{"compound": "monoclinic zirconia", "space_group": "P2_1/c", "system": "Co replacing Zr (CoZr), charge -2, spin 3/2, about C1 symmetry, nucleus: Zr with 7 O at 1.97 to 2.34 Å, 3.85 Å from the atom with the most spin", "method": "hybrid DFT (HSE06)", "remark": "hardly checked against measurements for such a metal; the isotropic part is numerically unsure by about 3 MHz; the isotropic part lacks core polarization", "⁹¹Zr isotropic hyperfine coupling constant [MHz]": -2.00}
{"compound": "amorphous In-Ga-Zn oxide (In:Ga:Zn = 1:1:2)", "system": "O atom (bonded to 1 Ga and 3 Zn; 3.10 Å from the defect) at interstitial H (charge -1; as a hydroxyl; nearest metals Zn at 2.5 Å, Zn at 2.5 Å, Zn at 2.7 Å, Ga at 2.8 Å and In at 3.1 Å)", "method": "LAK on r2SCAN geometries", "remark": "such values missed their lab check; a learned potential made the glass; it may ionize in a larger cell; metals trap two of the electrons, and in HSE06 such forms are almost never as stable as charge +1; includes a lasting rearrangement of the glass", "nuclear quadrupole coupling constant C_Q of ¹⁷O [MHz]": -3.30}